At the rVV10 level, CdNiCl4 (C2/m) (+2.4% strain applied along the [010] axis) shows a largest on-site spin moment of 1.496 μ_B, an energy relative to the unstrained structure of 2.321 meV atom⁻¹ and a uniaxial tensile stress (negative in compression) of 1.356 GPa.